First-principles data

[PBE+D3(BJ)] monoclinic BaBiO3 (C2/m): density of states within about 0.2 eV of the Fermi level = 0.041 states/eV per atom
[PBE] SbTe (P6_3/mmc), initial structure: wurtzite: density of states within about 0.2 eV of the Fermi level = 0.704 states/eV per atom, mean Fermi velocity = 5.207 10⁵ m/s
[LDA] MoVTe2Se2 (P3m1), +1.5% equibiaxial strain in (0001): density of states within about 0.2 eV of the Fermi level = 0.417 states/eV per atom, spin polarisation near the Fermi level = -27.26 %, largest spin moment on one atom = 0.589 μB, energy relative to the unstrained cell = 5.255 meV/atom, mean in-plane stress, positive in tension = 2.529 GPa
[PW91] Ni4GeSi3 (R3): density of states within about 0.2 eV of the Fermi level = 0.336 states/eV per atom
[LAK] C3Si5 (Pm): density of states within about 0.2 eV of the Fermi level = 0.134 states/eV per atom
[PBE+D3(BJ)] Hg2O (Pn-3m) (remark: doubtful): density of states within about 0.2 eV of the Fermi level = 0.246 states/eV per atom
[PBE] Sr2RuO2S2 (Imm2), +1.5% [001] uniaxial strain: density of states within about 0.2 eV of the Fermi level = 0.433 states/eV per atom, energy relative to the unstrained cell = 1.494 meV/atom, uniaxial stress, positive in tension = 1.685 GPa
[PBEsol] Hf2ZrAl (Pmm2), -0.8% biaxial strain in the (010) plane: density of states within about 0.2 eV of the Fermi level = 0.879 states/eV per atom, mean Fermi velocity = 2.626 10⁵ m/s, energy relative to the unstrained cell = 1.611 meV/atom, mean in-plane stress, positive in tension = -1.434 GPa
[PBE] AlB3N2P2 (P3m1), P = 1 GPa: density of states within about 0.2 eV of the Fermi level = 0.159 states/eV per atom
[AM05] HfVO4 (R-3m): density of states within about 0.2 eV of the Fermi level = 0.490 states/eV per atom, spin polarisation near the Fermi level = 100 %, largest spin moment on one atom = 1.057 μB
[PBE] ordered Hf0.5Zr0.5N (P4/mmm), P = 9 GPa: density of states within about 0.2 eV of the Fermi level = 0.297 states/eV per atom, mean Fermi velocity = 10.36 10⁵ m/s
[PBEsol] MoCrNi2 (P4/mmm) (remark: doubtful): density of states within about 0.2 eV of the Fermi level = 1.269 states/eV per atom, mean Fermi velocity = 2.757 10⁵ m/s
[PBEsol] RuCo2PtAl4 (Cmmm), -1.5% equibiaxial strain in (001): density of states within about 0.2 eV of the Fermi level = 0.319 states/eV per atom, energy relative to the unstrained cell = 5.487 meV/atom, mean in-plane stress, positive in tension = -4.825 GPa
[PBE] HfZrNb3CN4 (Imm2): density of states within about 0.2 eV of the Fermi level = 0.416 states/eV per atom
[AM05] Ru9Rh (P-6m2), -3% equibiaxial strain in (0001): density of states within about 0.2 eV of the Fermi level = 0.795 states/eV per atom
[LDA] SiCu3 (Pm-3m): density of states within about 0.2 eV of the Fermi level = 0.265 states/eV per atom
[PBEsol] PbZn4Se5 (I4/mmm), P = 6 GPa: density of states within about 0.2 eV of the Fermi level = 0.197 states/eV per atom
[BLYP] Co2NiSi6 (I4/mmm), +2% [100] uniaxial strain: density of states within about 0.2 eV of the Fermi level = 0.261 states/eV per atom
[vdW-DF2] Ba2TiMoO6 (Fm-3m): density of states within about 0.2 eV of the Fermi level = 0.422 states/eV per atom
[r²SCAN+SOC] Ti3AlC (Pm-3m): density of states within about 0.2 eV of the Fermi level = 0.576 states/eV per atom
[r2SCAN] MnFe3 (Pmm2): density of states within about 0.2 eV of the Fermi level = 1.081 states/eV per atom, mean Fermi velocity = 3.112 10⁵ m/s
[PBE+D3(BJ)] HfTaSSe3 (P3m1): density of states within about 0.2 eV of the Fermi level = 0.415 states/eV per atom, shear modulus (Hill average) = 30.39 GPa, Young's modulus (Hill average) = 73.10 GPa, elastic constant C11 = 125.2 GPa, elastic constant C12 = 23.98 GPa, elastic constant C13 = 12.12 GPa
[PBEsol] ZnSiBi2 (P3m1), using the ZnSiSb2 cell parameters: density of states within about 0.2 eV of the Fermi level = 0.296 states/eV per atom, mean Fermi velocity = 4.751 10⁵ m/s
[r2SCAN] β-tin Ge (I41/amd): density of states within about 0.2 eV of the Fermi level = 0.383 states/eV per atom, mean Fermi velocity = 13.89 10⁵ m/s
[PBEsol] Ru3Pt (P-6m2): density of states within about 0.2 eV of the Fermi level = 1.045 states/eV per atom
[PBEsol] VWO5 (I4mm), P = 1.5 GPa: density of states within about 0.2 eV of the Fermi level = 0.307 states/eV per atom
[AM05] PtPd2NiGe4 (Pm): density of states within about 0.2 eV of the Fermi level = 0.298 states/eV per atom
[PBEsol] VS2, 2D sheet, uniaxially strained by +1.5% along a shortest lattice vector, transverse dimensions unchanged: density of states within about 0.2 eV of the Fermi level = 0.523 states/eV per atom, spin polarisation near the Fermi level = -15.98 %, largest spin moment on one atom = 0.713 μB, energy relative to the unstrained cell = 1.677 meV/atom, uniaxial stress, positive in tension = 1.480 N/m
[r²SCAN+rVV10] NbWSe2Te2 (P3m1), +3% equibiaxial strain in (0001): density of states within about 0.2 eV of the Fermi level = 0.543 states/eV per atom
[PBEsol] TiCu (P4/mmm) (remark: doubtful): density of states within about 0.2 eV of the Fermi level = 0.891 states/eV per atom, spin polarisation near the Fermi level = -9.04 %
[r2SCAN] AgInO2 (P4/mmm) (remark: doubtful): density of states within about 0.2 eV of the Fermi level = 0.191 states/eV per atom
[PBE+SOC] InBSF4 (F-43m) (remark: doubtful): density of states within about 0.2 eV of the Fermi level = 0.070 states/eV per atom